Simulation summary

Calculations on an O atom (bonded to 2 Hf at 1.85 to 2.07 Å with an angle of 126°; 4.2 Å from the defect's centre; 2.5 Å into the amorphous HfO2 from the interface) at an O vacancy (charge +2; 3.2 Å into the amorphous HfO2 from the interface) in a stack of HfO2 on Si(001) with HSE06 (remark: one small model of the interface) yield a ground-state IAO charge of O of -0.69 e.
Calculations on an O atom (bonded to 2 Si at 1.70 to 1.71 Å and 1 Hf at 2.43 Å; 1.6 Å from the defect's centre; 0.5 Å into the amorphous SiO2 from the interface) at an O vacancy (charge +2; 0.6 Å into the amorphous SiO2 from the interface) in a stack of interface model of monoclinic HfO2(001) on a-SiO2 with HSE06 (remark: one small model of the interface; atoms move off their sites) yield a ground-state IAO charge of O of -0.88 e.
With HSE06, we obtain for an added O atom (bonded to 2 Si at 1.59 to 1.73 Å with an angle of 134°; 1.1 Å into the amorphous SiO2 from the Si0.75Ge0.25/SiO2 interface at the channel's upper face) at a Si dangling bond (backed by one Ge, one O and one Si) with added O (charge -1; 0.3 Å into the amorphous SiO2 from the Si0.75Ge0.25/SiO2 interface at the channel's upper face) in a stack of HfO2/SiO2 on Si0.75Ge0.25(001) strained to Si (remark: one small model of the interface; the alloy is an ordered stand-in) a ground-state IAO charge of O of -0.90 e.
With HSE06, we obtain for an O atom (bonded to 1 Sn at 1.92 Å, 1 Ga at 1.92 Å and 1 In at 2.07 Å; bonded to the added Sn; 2.3 Å into the amorphous InGa3Zn2O8 from the interface) at Sn on Ga's site with added H (charge +2; 2.3 Å into the amorphous InGa3Zn2O8 from the interface) in a stack of amorphous HfO2/amorphous InGa3Zn2O8 heterostructure (remark: one small model of the interface; includes a wider rearrangement of the stack; atoms move off their sites) a ground-state IAO charge of O of -0.82 e.
With HSE06, we obtain for an O atom (bonded to 4 In at 2.10 to 2.17 Å; 3.0 Å from the defect's centre; 2.4 Å into the amorphous In2O3 from the interface) at an O vacancy with added N (charge -1; at the interface) in a stack of amorphous HfO2/amorphous In2O3 heterostructure (remark: one small model of the interface) a ground-state IAO charge of O of -0.84 e.
Calculations on an O atom (bonded to 2 Si at 1.62 to 1.68 Å with an angle of 118°; 3.1 Å from the defect's centre; 4.0 Å into the amorphous SiO2 from the interface at the Si face (0001) of 4H-SiC) at interstitial H (charge +1; 1.4 Å into the amorphous SiO2 from the interface at the Si face (0001) of 4H-SiC) in a stack of 4H-SiC with a nitrided SiO2 dielectric on its polar faces with HSE06 (remark: one small model of the interface) yield a ground-state IAO charge of O of -0.89 e.
With HSE06, we obtain for an O atom (bonded to 3 Al at 1.71 to 1.88 Å; 5.2 Å into the amorphous Al2O3 from the interface) in a stack of Al2O3 on gallium-terminated (001) GaSb (remark: one small model of the interface) a ground-state IAO charge of O of -0.92 e.
Calculations on an O atom (bonded to 1 S at 1.71 Å, 1 Al at 1.84 Å and 1 In at 2.15 Å; bonded to the added S; at the interface) at an O vacancy with added S (charge +2; 0.7 Å into the amorphous InGaZnO4 from the interface) in a stack of amorphous Al2O3/amorphous InGaZnO4 heterostructure with HSE06 (remark: one small model of the interface; includes a wider rearrangement of the stack; atoms move off their sites) yield a ground-state IAO charge of O of -0.76 e.